Simulation summary

| crystal | symmetry | case | method | remark | result |
|---|---|---|---|---|---|
| Hf2TiS2Se4 | P-3m1 | Nb substituting for Hf, 1 in 8 | PBEsol+DMFT | - | largest lasting moment of a d shell in the paramagnet 0.223 μB; largest instantaneous moment of a d shell 1.690 μB |
| monoclinic MoS10Sn4 | C2/m | - | PBEsol+DMFT | - | largest lasting moment of a d shell in the paramagnet 1.437 μB; largest instantaneous moment of a d shell 2.186 μB |
| BaCu3O4 | Cmmm | Li substituting for Cu (site 1 of 2), 16.7% Li | PBEsol+DMFT | - | largest lasting moment of a d shell in the paramagnet 0.731 μB; largest instantaneous moment of a d shell 0.913 μB |
| tetragonal AlCo5Ga4 | P4/mmm | - | PBEsol+DMFT | - | largest lasting moment of a d shell in the paramagnet 0.209 μB; largest instantaneous moment of a d shell 1.368 μB; mass enhancement of the quasiparticles 1.467 |
| rhombohedral CoCuMo3Nb3 | R3 | - | PBEsol+DMFT | - | largest lasting moment of a d shell in the paramagnet 0.473 μB; largest instantaneous moment of a d shell 1.782 μB |
| orthorhombic Ag3CuO4 | Fmmm | - | PBEsol+DMFT | doubtful: the run may have ended in a false, metastable or unconverged electronic or spin state | largest lasting moment of a d shell in the paramagnet 0.009 μB; largest instantaneous moment of a d shell 0.338 μB; mass enhancement of the quasiparticles 1.000 |
| monoclinic C6Hf7N2Ti | Cm | - | PBEsol+DMFT | - | largest lasting moment of a d shell in the paramagnet 0.045 μB; largest instantaneous moment of a d shell 1.490 μB |
| Fe4CoNi11 | P4/mmm | - | PBEsol+DMFT | - | largest lasting moment of a d shell in the paramagnet 2.499 μB; largest instantaneous moment of a d shell 2.726 μB |
| tetragonal FeZn(101) surface | P4/mmm | 10.5 Å film | PBEsol+DMFT | - | largest lasting moment of a d shell in the paramagnet 2.099 μB; largest instantaneous moment of a d shell 2.459 μB |
| tetragonal La2N2Ni | I4/mmm | neutral vacancy on the N sublattice (V_N), 25-atom cell | PBEsol+DMFT | - | largest lasting moment of a d shell in the paramagnet 0.010 μB; largest instantaneous moment of a d shell 0.863 μB |
| monoclinic Cu2O4Sc | C2/c | Mg incorporated on the Sc sublattice (Mg_Sc), 1 in 4 | PBEsol+DMFT | - | largest lasting moment of a d shell in the paramagnet 0.537 μB; largest instantaneous moment of a d shell 0.879 μB |
| hexagonal Cu7Ni2 | P-62m | neutral antisite Cu on the Ni sublattice (Cu_Ni), 27-atom cell | PBEsol+DMFT | - | largest lasting moment of a d shell in the paramagnet 0.215 μB; largest instantaneous moment of a d shell 0.978 μB |